| crystal | system | theory | remark | result |
|---|---|---|---|---|
| an extra Ru atom in hydrogenated amorphous silicon carbonitride (SiCN:H) with 39% H | charge 0, mean over cells' lowest sites | HSE06 on r2SCAN geometries | not checked against measurements; the glass is a bond-switching model; the glass settled further in some cells | solution energy relative to a free Ru atom -3.44 eV |
| polar o-HfO$_{2}$ co-doped on the cation sublattice with Al (12.5%) and Nb (12.5%) | fully relaxed, single Hf$_{24}$Al$_{4}$Nb$_{4}$O$_{64}$ SQS | r2SCAN+rVV10 | - | average transverse effective charge Z*$_{T}$ of Al 3.38 e; average transverse effective charge Z*$_{T}$ of Hf 5.22 e; average transverse effective charge Z*$_{T}$ of Nb 6.07 e; average transverse effective charge Z*$_{T}$ of O -2.55 e |